DFT results

Task: estimate the r2SCAN+rVV10 result for KSnH (space group P21/m).
Answer: m*<sub>e</sub> (∥ layers) 0.15 m₀, DOS effective mass m<sub>d</sub>* of the conduction band 0.36 m₀, effective DOS N<sub>c</sub> (T = 300 K) 5.4e+18 cm⁻³, energy of the next conduction band above the lowest one 1.17 eV, hole effective mass 0.63 m₀ and effective mass of holes within the layers 2.3 m₀

Task: estimate the r2SCAN+rVV10 result for C16H16Ag2F6N2O6S4 (space group P-1).
Answer: m*<sub>e</sub> (∥ layers) 2.8 m₀, DOS effective mass m<sub>d</sub>* of the conduction band 6.4 m₀, effective DOS N<sub>c</sub> (T = 300 K) 4.1e+20 cm⁻³, energy of the next conduction band above the lowest one 0.01 eV, hole effective mass 8.3 m₀ and effective mass of holes within the layers 5.9 m₀

Q: What does r2SCAN+rVV10 give for monoclinic ClRhTe (space group C2/m, monoclinic)?
A: The m*<sub>e</sub> (∥ layers) is 0.47 m₀, the DOS effective mass m<sub>d</sub>* of the conduction band is 1.9 m₀, the effective DOS N<sub>c</sub> (T = 300 K) is 6.4e+19 cm⁻³, the energy of the next conduction band above the lowest one is 0.36 eV, the hole effective mass is 1.5 m₀ and the effective mass of holes within the layers is 1.8 m₀.

Task: estimate the r2SCAN+rVV10 result for monoclinic Br<sub>2</sub>Se<sub>2</sub>U (space group C2/m, monoclinic).
Answer: m*<sub>e</sub> (∥ layers) 15 m₀, DOS effective mass m<sub>d</sub>* of the conduction band 8.7 m₀, effective DOS N<sub>c</sub> (T = 300 K) 6.5e+20 cm⁻³, energy difference from the first conduction band to the next with the same spin 0.00 eV, density of states effective mass of holes 25 m₀ and valence band effective density of states N<sub>v</sub> at 300 K 3.1e+21 cm⁻³

Task: estimate the r2SCAN+rVV10 result for triclinic C<sub>6</sub>H<sub>6</sub>CdN<sub>4</sub>O<sub>4</sub> (space group P-1, triclinic).
Answer: m*<sub>e</sub> (∥ layers) 5.0 m₀, DOS effective mass m<sub>d</sub>* of the conduction band 6.9 m₀, effective DOS N<sub>c</sub> (T = 300 K) 4.5e+20 cm⁻³, energy of the next conduction band above the lowest one 0.10 eV, hole effective mass 6.8 m₀ and effective mass of holes within the layers 5.3 m₀

Q: What does r2SCAN+U+rVV10 give for FeBr2 (space group C2/m)?
A: The m*<sub>e</sub> (∥ layers) is 1.3 m₀, the DOS effective mass m<sub>d</sub>* of the conduction band is 3.5 m₀, the effective DOS N<sub>c</sub> (T = 300 K) is 1.7e+20 cm⁻³, the energy difference from the first conduction band to the next with the same spin is 0.88 eV, the hole effective mass is 3.6 m₀ and the effective mass of holes within the layers is 2.5 m₀.

Task: estimate the r2SCAN+rVV10 result for orthorhombic GeSSb (space group Pnna, orthorhombic).
Answer: m*<sub>e</sub> (∥ layers) 0.46 m₀, DOS effective mass m<sub>d</sub>* of the conduction band 1.2 m₀, effective DOS N<sub>c</sub> (T = 300 K) 3.2e+19 cm⁻³, energy of the next conduction band above the lowest one 0.00 eV, hole effective mass 1.6 m₀ and effective mass of holes within the layers 1.6 m₀

Task: estimate the r2SCAN+rVV10 result for monoclinic C<sub>15</sub>H<sub>10</sub>CsNO<sub>5</sub> (space group P2<sub>1</sub>, monoclinic).
Answer: m*<sub>e</sub> (∥ layers) 3.9 m₀, DOS effective mass m<sub>d</sub>* of the conduction band 5.8 m₀, effective DOS N<sub>c</sub> (T = 300 K) 3.5e+20 cm⁻³, energy of the next conduction band above the lowest one 0.22 eV, hole effective mass 13 m₀ and effective mass of holes within the layers 11 m₀

Task: estimate the r2SCAN+rVV10 result for monoclinic Li<sub>2</sub>O<sub>5</sub>Te<sub>2</sub> (space group P2<sub>1</sub>/c, monoclinic).
Answer: m*<sub>e</sub> (∥ layers) 4.3 m₀, DOS effective mass m<sub>d</sub>* of the conduction band 3.3 m₀, effective DOS N<sub>c</sub> (T = 300 K) 1.5e+20 cm⁻³, energy of the next conduction band above the lowest one 0.03 eV, hole effective mass 5.2 m₀ and effective mass of holes within the layers 3.7 m₀

Q: What does r2SCAN+rVV10 give for LaCe2I6 (space group P-1)?
A: The m*<sub>e</sub> (∥ layers) is 29 m₀, the DOS effective mass m<sub>d</sub>* of the conduction band is 10 m₀, the effective DOS N<sub>c</sub> (T = 300 K) is 8e+20 cm⁻³, the energy difference from the first conduction band to the next with the same spin is 0.01 eV, the energy distance to the bottom of the conduction band of opposite spin is 0.10 eV and the hole effective mass is 2.9 m₀.

Task: estimate the r2SCAN+rVV10 result for monoclinic I<sub>2</sub>PaTe (space group Cm, monoclinic).
Answer: m*<sub>e</sub> (∥ layers) 7.6 m₀, DOS effective mass m<sub>d</sub>* of the conduction band 8.4 m₀, effective DOS N<sub>c</sub> (T = 300 K) 6.1e+20 cm⁻³, energy difference from the first conduction band to the next with the same spin 0.00 eV, energy distance to the bottom of the conduction band of opposite spin 0.24 eV and hole effective mass 1.6 m₀

Q: What does r2SCAN+rVV10 give for monoclinic C<sub>8</sub>H<sub>7</sub>Co<sub>2</sub>O<sub>6</sub>P (space group Cc, monoclinic)?
A: The m*<sub>e</sub> (∥ layers) is 35 m₀, the DOS effective mass m<sub>d</sub>* of the conduction band is 15 m₀, the effective DOS N<sub>c</sub> (T = 300 K) is 1.4e+21 cm⁻³, the energy difference from the first conduction band to the next with the same spin is 0.00 eV, the energy distance to the bottom of the conduction band of opposite spin is 0.26 eV and the hole effective mass is 8.3 m₀.